Computed values

gas-phase oxidative addition Rh(EtCp)(CO) + CH3CH2I → Rh(C2H5)(EtCp)I(CO) | PBE0-D3(BJ)//ωB97X-D3(BJ) (remark: the same calculation in ωB97M-V missed its lab check on transition metals' reaction enthalpies) | reaction enthalpy at 298 K -201.5 kJ/mol
GaH2(CH3) + H2 → GaH3 + CH4 (gas-phase protonolysis) | ωB97M-V//ωB97X-D3(BJ) | reaction enthalpy at 298 K -25.4 kJ/mol | Gibbs energy of reaction at 100 °C and 1 bar -23.3 kJ/mol | Gibbs energy of reaction at 200 °C and 1 bar -22.6 kJ/mol | Gibbs energy of reaction at 300 °C and 1 bar -21.5 kJ/mol | Gibbs energy of reaction at 400 °C and 1 bar -20.2 kJ/mol
Sn(OH)2Cl2 + H2O → Sn(OH)3Cl + HCl (gas-phase protonolysis) | PBE0-D3(BJ)//ωB97X-D3(BJ) | reaction enthalpy at 298 K 60.3 kJ/mol
ZnCl2(g) + (CH3)2NNH2(g) → Zn(CH3N(CH3)NH)Cl(g) + HCl(g) | PW6B95-D3(BJ)//ωB97X-D3(BJ) | reaction enthalpy at 298 K 104.2 kJ/mol
RhClF2 + HF → RhF3 + HCl (gas-phase protonolysis) | PW6B95-D3(BJ)//ωB97X-D3(BJ) (remark: the same calculation in ωB97M-V missed its lab check on transition metals' reaction enthalpies) | reaction enthalpy at 298 K 88.4 kJ/mol
gas-phase insertion pathway from TaF5 + SiHCl to Ta(SiHClF)F4 | PW6B95-D3(BJ)//ωB97X-D3(BJ) (remark: the same calculation in ωB97M-V missed its lab check on transition metals' reaction enthalpies) | reaction enthalpy at 298 K -146.0 kJ/mol
the gas-phase protolysis TiHCpCl2 + H2 → TiH2CpCl + HCl | ωB97M-V//ωB97X-D3(BJ) (remark: this method missed its lab check on transition metals' reaction enthalpies) | reaction enthalpy at 298 K 173.7 kJ/mol | Gibbs energy of reaction at 100 °C and 1 bar 162.1 kJ/mol | Gibbs energy of reaction at 200 °C and 1 bar 159.1 kJ/mol | Gibbs energy of reaction at 300 °C and 1 bar 156.2 kJ/mol | Gibbs energy of reaction at 400 °C and 1 bar 153.5 kJ/mol
exchange reaction Al(CH3)2Cl(g) + SnCl4(g) → Al(CH3)Cl2(g) + Sn(CH3)Cl3(g) | ωB97M-V//ωB97X-D3(BJ) (remark: not checked against measurements) | reaction enthalpy at 298 K -87.9 kJ/mol | Gibbs energy of reaction at 100 °C and 1 bar -91.6 kJ/mol | Gibbs energy of reaction at 200 °C and 1 bar -92.7 kJ/mol | Gibbs energy of reaction at 300 °C and 1 bar -93.7 kJ/mol | Gibbs energy of reaction at 400 °C and 1 bar -94.8 kJ/mol
gas-phase protolysis Ni(CH2CHCH2)2 + CH3C(O)OH → Ni(CH2CHCH2)(CH3C(O)O) + CH3CHCH2 | PW6B95-D3(BJ)//ωB97X-D3(BJ) (remark: the same calculation in ωB97M-V missed its lab check on transition metals' reaction enthalpies) | reaction enthalpy at 298 K -45.3 kJ/mol
gas-phase insertion pathway from AlH(CH3)2 + GeH2 to AlH(GeH2CH3)(CH3) | CCSD(T)//ωB97X-D3(BJ) | reaction enthalpy at 298 K -169.7 kJ/mol
the gas-phase abstraction NiCl2 + GeH3 → NiCl + GeH3Cl | CCSD(T)//ωB97X-D3(BJ) (remark: the same calculation in ωB97M-V missed its lab check on transition metals' reaction enthalpies) | reaction enthalpy at 298 K -45.4 kJ/mol
exchange reaction NbBr5(g) + SiCl4(g) → NbBr4Cl(g) + SiBrCl3(g) | PBE0-D3(BJ)//ωB97X-D3(BJ) (remark: not checked against measurements) | reaction enthalpy at 298 K 7.1 kJ/mol
the gas-phase ligand exchange TaH2I3 + BH3 → TaH3I2 + BH2I | CCSD(T)//ωB97X-D3(BJ) (remark: not checked against measurements) | reaction enthalpy at 298 K 80.4 kJ/mol
exchange reaction MoH3Cl2(g) + AlH3(g) → MoH4Cl(g) + AlH2Cl(g) | PW6B95-D3(BJ)//ωB97X-D3(BJ) (remark: not checked against measurements) | reaction enthalpy at 298 K -5.5 kJ/mol
the gas-phase protolysis SiH(N(CH3)2)3 + HBr → SiBr(N(CH3)2)3 + H2 | PBE0-D3(BJ)//ωB97X-D3(BJ) | reaction enthalpy at 298 K -103.3 kJ/mol
exchange reaction NbI5(g) + SiCl4(g) → NbClI4(g) + SiCl3I(g) | PBE0-D3(BJ)//ωB97X-D3(BJ) (remark: not checked against measurements) | reaction enthalpy at 298 K 11.2 kJ/mol
exchange reaction MoOF4(g) + SiH2I2(g) → MoOF3I(g) + SiH2FI(g) | r2SCAN-D4//ωB97X-D3(BJ) (remark: not checked against measurements) | reaction enthalpy at 298 K -29.5 kJ/mol
exchange reaction GaF3(g) + SnCl4(g) → GaClF2(g) + SnCl3F(g) | r2SCAN-D4//ωB97X-D3(BJ) (remark: not checked against measurements) | reaction enthalpy at 298 K -6.2 kJ/mol
gas-phase ligand exchange PtH(MeCp)(CH3)2 + BH3 → PtH2(MeCp)(CH3) + BH2CH3 | r2SCAN-D4//ωB97X-D3(BJ) (remark: not checked against measurements) | reaction enthalpy at 298 K -79.4 kJ/mol
BCl3 + (CH3)3CNH2 → BCl2NHC(CH3)3 + HCl (gas-phase protonolysis) | PBE0-D3(BJ)//ωB97X-D3(BJ) | reaction enthalpy at 298 K -54.9 kJ/mol
gas-phase reaction HfCp2Cl2 + cyclo[OSiH2OSiH2OSiH2] → Hf(OSiH2OSiH2OSiH2(cyclo[CHCHCHCHCH]))CpCl2, second reactant: a molecular model of a siloxane ring of three Si; surface modeled: silica | PW6B95-D3(BJ)//ωB97X-D3(BJ) (remark: not checked against measurements) | reaction enthalpy at 298 K 46.9 kJ/mol
CrO2Cl2 + N2H4 → CrO2(NH2NH)Cl + HCl (gas-phase protonolysis) | PBE0-D3(BJ)//ωB97X-D3(BJ) (remark: the same calculation in ωB97M-V missed its lab check on transition metals' reaction enthalpies) | reaction enthalpy at 298 K -9.6 kJ/mol
vapor-phase abstraction reaction of Nb(CH3O)5 with chlorine atoms producing Nb(CH3O)4(HCHO) and HCl | r2SCAN-D4//ωB97X-D3(BJ) (remark: the same calculation in ωB97M-V missed its lab check on transition metals' reaction enthalpies) | reaction enthalpy at 298 K -64.4 kJ/mol
Rh(CH2CHCH2)(CO)2 + CH3CH2OH → Rh(CH3CH2O)(CO)2 + CH3CHCH2 (gas-phase protonolysis) | PBE0-D3(BJ)//ωB97X-D3(BJ) (remark: the same calculation in ωB97M-V missed its lab check on transition metals' reaction enthalpies) | reaction enthalpy at 298 K 81.3 kJ/mol
the gas-phase oxygen transfer RuH2(PF3)3 + N2O → RuH2(O)(PF3)3 + N2 | ωB97M-V//ωB97X-D3(BJ) (remark: this method missed its lab check on transition metals' reaction enthalpies; a species has a lower, rearranged form; a species is a high-lying triplet, not what would really form) | reaction enthalpy at 298 K -60.0 kJ/mol | Gibbs energy of reaction at 100 °C and 1 bar -63.1 kJ/mol | Gibbs energy of reaction at 200 °C and 1 bar -64.1 kJ/mol | Gibbs energy of reaction at 300 °C and 1 bar -65.1 kJ/mol | Gibbs energy of reaction at 400 °C and 1 bar -66.3 kJ/mol
Si(CH3)(OH)3 + H2O → Si(OH)4 + CH4 (gas-phase protonolysis) | ωB97M-V//ωB97X-D3(BJ) | reaction enthalpy at 298 K -112.6 kJ/mol | Gibbs energy of reaction at 100 °C and 1 bar -101.3 kJ/mol | Gibbs energy of reaction at 200 °C and 1 bar -98.4 kJ/mol | Gibbs energy of reaction at 300 °C and 1 bar -95.4 kJ/mol | Gibbs energy of reaction at 400 °C and 1 bar -92.4 kJ/mol
exchange reaction ScBr3(g) + Ga(CH3)3(g) → Sc(CH3)Br2(g) + Ga(CH3)2Br(g) | PW6B95-D3(BJ)//ωB97X-D3(BJ) (remark: not checked against measurements) | reaction enthalpy at 298 K 56.5 kJ/mol
AlH(CH3)(NH2) + NH3 → AlH(NH2)2 + CH4 (gas-phase protonolysis) | PW6B95-D3(BJ)//ωB97X-D3(BJ) | reaction enthalpy at 298 K -91.4 kJ/mol
the gas-phase oxidative addition Pt(CH2CHCH2)2 + SiH4 → PtH(CH2CHCH2)2(SiH3) | PW6B95-D3(BJ)//ωB97X-D3(BJ) (remark: the same calculation in ωB97M-V missed its lab check on transition metals' reaction enthalpies) | reaction enthalpy at 298 K -3.0 kJ/mol
gas-phase insertion pathway from TiI4 + SiHCl to Ti(SiHClI)I3 | PBE0-D3(BJ)//ωB97X-D3(BJ) (remark: the same calculation in ωB97M-V missed its lab check on transition metals' reaction enthalpies) | reaction enthalpy at 298 K -139.0 kJ/mol
Ru(OH)2F3 + H2O → Ru(OH)3F2 + HF (gas-phase protonolysis) | ωB97M-V//ωB97X-D3(BJ) (remark: this method missed its lab check on transition metals' reaction enthalpies) | reaction enthalpy at 298 K -23.9 kJ/mol | Gibbs energy of reaction at 100 °C and 1 bar -20.5 kJ/mol | Gibbs energy of reaction at 200 °C and 1 bar -19.7 kJ/mol | Gibbs energy of reaction at 300 °C and 1 bar -19.0 kJ/mol | Gibbs energy of reaction at 400 °C and 1 bar -18.4 kJ/mol
the gas-phase oxidative addition CuI + N2H4 → Cu(NH2)2I | r2SCAN-D4//ωB97X-D3(BJ) (remark: the same calculation in ωB97M-V missed its lab check on transition metals' reaction enthalpies; spin-contaminated; the path may end in a higher isomer of the product) | reaction enthalpy at 298 K -116.4 kJ/mol